First-principles data

| Formula | Space group | Method | Result |
|---|---|---|---|
| Hg3Te2S | Imm2 | r²SCAN+rVV10 | light transmittance τ_v of a layer of thickness 10 nm under daylight illumination 38 %; plasmonic quality factor −ε_1/ε_2 at 633 nm 0.00; optical reflectance for 633 nm light 38 %; polarised reflectance contrast ΔR at 633 nm 3 points; a* minus b* in the CIE L*a*b* colour space -8.4 |
| Tb3OsCl3 | P21/m | DFT-r2SCAN | light transmittance τ_v of a layer of thickness 10 nm under daylight illumination 46 %; plasmonic quality factor −ε_1/ε_2 at 633 nm 0.00; optical reflectance for 633 nm light 30 %; polarised reflectance contrast ΔR at 633 nm 12 points |
| Ge5As2Te8 | P-3m1 | r²SCAN+rVV10 | light transmittance τ_v of a layer of thickness 10 nm under daylight illumination 8 %; plasmonic quality factor −ε_1/ε_2 at 1550 nm 0.00; optical reflectance for 1550 nm light 72 %; polarised reflectance contrast ΔR at 1550 nm 2 points |
| TiPdSi | Pnma | DFT-r2SCAN | light transmittance τ_v of a layer of thickness 10 nm under daylight illumination 22 %; plasmonic quality factor −ε_1/ε_2 at 633 nm 0.00; optical reflectance for 633 nm light 55 %; polarised reflectance contrast ΔR at 633 nm 11 points; average interband ε_2 from 800 to 2500 nm 40.1; volume-normalized absorption cross-section of a small spherical particle in water, averaged over λ = 700–1350 nm 3.6 μm² per μm³ |
| HgCdTeS | R3m | r²SCAN+rVV10 | light transmittance τ_v of a layer of thickness 10 nm under daylight illumination 54 %; plasmonic quality factor −ε_1/ε_2 at 1550 nm 0.00; optical reflectance for 1550 nm light 25 %; polarised reflectance contrast ΔR at 1550 nm 2 points |
| Zr2GeTe | R3m | DFT-r2SCAN | light transmittance τ_v of a layer of thickness 10 nm under daylight illumination 27 %; plasmonic quality factor −ε_1/ε_2 at 633 nm 0.00; optical reflectance for 633 nm light 46 %; polarised reflectance contrast ΔR at 633 nm 5 points; average interband ε_2 from 800 to 2500 nm 34.4; volume-normalized absorption cross-section of a small spherical particle in water, averaged over λ = 700–1350 nm 5.7 μm² per μm³ |
| NiVTe2 | Pmna | r²SCAN+rVV10 | light transmittance τ_v of a layer of thickness 10 nm under daylight illumination 29 %; plasmonic quality factor −ε_1/ε_2 at 1550 nm 0.00; optical reflectance for 1550 nm light 51 %; polarised reflectance contrast ΔR at 1550 nm 19 points |